{"formula": "Cr/Au(111) (single adatom)", "xc": "r2SCAN+rVV10", "remark": "this method missed its lab check on barriers", "hopping diffusion barrier E_hop along the lowest-barrier direction [eV]": 0.065}
{"formula": "single Ga adatom on bare Ti-terminated TiN(111)", "xc": "RPBE", "remark": "the same calculation in r2SCAN+rVV10 missed its lab check on barriers; the program warned about an electronic state; the slab's magnetism may be an artefact", "hopping diffusion barrier E_hop along the lowest-barrier direction [eV]": 0.181}
{"formula": "single Mg adatom on bare CoSi2(111), ending in a Si-Co-Si trilayer", "xc": "rev-vdW-DF2", "remark": "the same calculation in r2SCAN+rVV10 missed its lab check on barriers", "hopping diffusion barrier E_hop along the lowest-barrier direction [eV]": 0.622}
{"formula": "isolated Zn adatom on the bare NiAl(110) surface", "xc": "RPBE", "remark": "the same calculation in r2SCAN+rVV10 missed its lab check on barriers", "hopping diffusion barrier E_hop along the lowest-barrier direction [eV]": 0.224, "adatom migration barrier for hopping in the second most favourable direction [eV]": 0.383}
{"formula": "isolated Co atom on 2×1-reconstructed Si(100) with each dimer atom capped by one H", "xc": "r2SCAN+rVV10", "remark": "this method missed its lab check on barriers; it lies within the top layers, so is no ordinary adatom; the saddle lies beneath the surface", "hopping diffusion barrier E_hop along the lowest-barrier direction [eV]": 0.858}
{"formula": "Pd_1 on monolayer WSe₂", "xc": "r2SCAN+rVV10", "remark": "this method missed its lab check on barriers", "hopping diffusion barrier E_hop along the lowest-barrier direction [eV]": 0.345}
{"formula": "a single Cu adatom on Ag(111) under 1.5% of biaxial tension", "xc": "r2SCAN+rVV10", "remark": "not checked against measurements", "hopping diffusion barrier E_hop along the lowest-barrier direction [eV]": 0.084}
{"formula": "isolated Bi adatom on the bare MgO(100) surface", "xc": "r2SCAN+rVV10", "remark": "this method missed its lab check on barriers; assumes that the spin changes freely along the path", "hopping diffusion barrier E_hop along the lowest-barrier direction [eV]": 0.079}
{"formula": "W/Pd(100) (single adatom)", "xc": "DFT (PBEsol)", "remark": "the same calculation in r2SCAN+rVV10 missed its lab check on barriers; the adatom is metastable, as it's lower once it enters or rearranges the surface", "hopping diffusion barrier E_hop along the lowest-barrier direction [eV]": 2.452, "Ea for exchange with a surface atom [eV]": 0.065}
{"formula": "Re_1 on monolayer MoTe₂", "xc": "HSE06//r2SCAN+rVV10", "remark": "the same calculation in r2SCAN+rVV10 missed its lab check on barriers; the adatom is metastable, as it's lower once it enters or rearranges the surface; it may sink or react before it hops; assumes that the spin changes freely along the path", "hopping diffusion barrier E_hop along the lowest-barrier direction [eV]": 0.493}
{"formula": "Nb_1 on monolayer WS₂", "xc": "HSE06//r2SCAN+rVV10", "remark": "the same calculation in r2SCAN+rVV10 missed its lab check on barriers; the adatom is metastable, as it's lower once it enters or rearranges the surface", "hopping diffusion barrier E_hop along the lowest-barrier direction [eV]": 0.601}
{"formula": "a single Al adatom on Al(111) with Co in a quarter of its top layer", "xc": "RPBE", "remark": "not checked against measurements; the adatom is partly embedded, or the surface buckles under it; probably depends on the cell's size; the clean slab's structure differs between functionals; the added element's arrangement is assumed", "hopping diffusion barrier E_hop along the lowest-barrier direction [eV]": 1.315}
{"formula": "Sn/Ta(100) (single adatom)", "xc": "RPBE", "remark": "the same calculation in r2SCAN+rVV10 missed its lab check on barriers", "hopping diffusion barrier E_hop along the lowest-barrier direction [eV]": 1.481, "Ea for exchange with a surface atom [eV]": 2.025}
{"formula": "lone N adatom on an octahedrally coordinated (1T) ZrS₂ monolayer", "xc": "rev-vdW-DF2", "remark": "the same calculation in r2SCAN+rVV10 missed its lab check on barriers; the adatom is metastable, as it's lower once it enters or rearranges the surface; it may sink or react before it hops", "hopping diffusion barrier E_hop along the lowest-barrier direction [eV]": 1.230}
{"formula": "single adsorbed gold atom on (111)-oriented rhodium strained 3% in biaxial tension", "xc": "RPBE", "remark": "not checked against measurements", "hopping diffusion barrier E_hop along the lowest-barrier direction [eV]": 0.115}
{"formula": "Y/Ir(100) (single adatom)", "xc": "DFT (PBEsol)", "remark": "the same calculation in r2SCAN+rVV10 missed its lab check on barriers", "hopping diffusion barrier E_hop along the lowest-barrier direction [eV]": 0.713}
{"formula": "adsorbed Ni monomer on compressively strained Pt(111) (1.5%, biaxial)", "xc": "DFT (PBEsol)", "remark": "not checked against measurements", "hopping diffusion barrier E_hop along the lowest-barrier direction [eV]": 0.243}
{"formula": "lone Pd adatom on an octahedrally coordinated (1T) PtSe₂ monolayer", "xc": "DFT (PBEsol)", "remark": "the same calculation in r2SCAN+rVV10 missed its lab check on barriers", "hopping diffusion barrier E_hop along the lowest-barrier direction [eV]": 0.255}
{"formula": "single Co adatom on Zr-substituted Ru(0001) (Zr in 1/4 of the top layer)", "xc": "r2SCAN+rVV10", "remark": "not checked against measurements; the added element's arrangement is assumed", "hopping diffusion barrier E_hop along the lowest-barrier direction [eV]": 0.968}
{"formula": "N/W(211) (single adatom)", "xc": "r2SCAN+rVV10", "remark": "this method missed its lab check on barriers; the program warned about an electronic state; the slab's magnetism may be an artefact", "hopping diffusion barrier E_hop along the lowest-barrier direction [eV]": 0.874, "adatom migration barrier for hopping in the second most favourable direction [eV]": 1.204}
{"formula": "Si/Mo(211) (single adatom)", "xc": "r2SCAN+rVV10", "remark": "this method missed its lab check on barriers; the slab's magnetism may be an artefact", "hopping diffusion barrier E_hop along the lowest-barrier direction [eV]": 0.614, "adatom migration barrier for hopping in the second most favourable direction [eV]": 1.968, "Ea for exchange with a surface atom [eV]": 1.770}
{"formula": "single Ga atom adsorbed on monolayer hexagonal BN", "xc": "r2SCAN+rVV10", "remark": "this method missed its lab check on barriers; the search for paths was incomplete", "hopping diffusion barrier E_hop along the lowest-barrier direction [eV]": 0.020}
{"formula": "a single Ru adatom on two layers of pseudomorphic Zn on Cu(100)", "xc": "RPBE", "remark": "not checked against measurements; the search for paths was incomplete; a lower site may have been missed; the adatom is metastable, as it's lower once it enters or rearranges the surface; it may sink or react before it hops; the adatom is partly embedded, or the surface buckles under it; probably depends on the cell's size; the added element's arrangement is assumed", "hopping diffusion barrier E_hop along the lowest-barrier direction [eV]": 0.505}
{"formula": "Mg/Zn(0001) (single adatom)", "xc": "DFT (PBEsol)", "remark": "the same calculation in r2SCAN+rVV10 missed its lab check on barriers", "hopping diffusion barrier E_hop along the lowest-barrier direction [eV]": 0.010}